First-principles data

PtPd$_{3}$Bi$_{8}$ (R-3), point defect Ag$_{\mathrm{Bi}}$ (next to 1 Bi and 3 Pd), site fraction 1/16 | MACE-MPA-0 (machine-learned potential) | substitution energy 1.0 eV